Calculated properties

Formula & Space group & Method & Remark & Total magnetic moment per atom [Bohr magnetons per atom] \\
\hline
NdRhIn5 & P4/mmm & PBEsol & 4f moments left out & 0.00 \\
Ac2AgAu & Fm-3m & PBE & - & 0.00 \\
ordered In$_{0.5}$Al$_{0.5}$S & #14 & r2SCAN+rVV10 & - & 0.00 \\
La$_2$MoO$_4$(Te$_2$O$_5$)(TeO$_3$) & #62 & r2SCAN+D4 & - & 0.00 \\
ZrAgAu & #63 & r2SCAN+rVV10 & the magnetic order is undecided & 0.12 \\
CsKMg2F6 & P4/mmm & r2SCAN & - & 0.00 \\
B2 TiRu & #221 & r2SCAN & - & 0.00 \\
Ta2TcRhAs2 & P21/m & r2SCAN & - & 0.00 \\
melilite-type Ca$_2$Al$_2$GeO$_7$ & - & r2SCAN & - & 0.00 \\
STO & #63 & r2SCAN+rVV10 & - & 0.00 \\
δ-AuSn & #194 & PBE & - & 0.00 \\
LiMg2InO4 & Cmmm & r2SCAN & - & 0.00 \\
Bi$_2$ZnO$_4$ & #60 & r2SCAN+D4 & - & 0.00 \\
Cs$_2$Cu(SH)S & #12 & r2SCAN+rVV10 & - & 0.00 \\
CuGa$_3$S$_5$ & #5 & r2SCAN & - & 0.00 \\
KRhPb$_4$ & #125 & PBE & - & 0.00 \\
Ag$_2$CdIn$_2$S$_5$ & #4 & r2SCAN & - & 0.00 \\
Re$_2$Ir$_2$B$_5$ & #194 & r2SCAN & - & 0.00 \\
SmRh$_3$B$_2$ & #191 & r2SCAN & 4f moments left out & 0.00 \\
indium tellurate & #150 & r2SCAN+rVV10 & - & 0.00 \\
ZrMoRu$_2$P$_2$ & #31 & PBEsol & - & 0.00 \\
KAuO2 & Pmmm & r2SCAN+rVV10 & - & 0.00 \\
gamma-CuI & F-43m & HSE06+D3 & - & 0.00 \\
CaBi$_2$S$_4$ & #12 & r2SCAN+rVV10 & - & 0.00 \\
ScGa$_5$(BO$_3$)$_6$ & #5 & r2SCAN & - & 0.00 \\
molybdenum diselenide & #190 & optB86b-vdW & - & 0.00 \\
Li$_2$BeO$_2$ & #122 & r2SCAN & - & 0.00 \\
ThPd$_2$ & #139 & r2SCAN & - & 0.00 \\
tantalum oxyphosphate & #9 & r2SCAN & - & 0.00 \\
GdHI & #187 & r2SCAN & - & 2.65 \\
AsTeI & #156 & r2SCAN+rVV10 & - & 0.00 \\
hcp aluminum & #194 & r2SCAN & - & 0.00 \\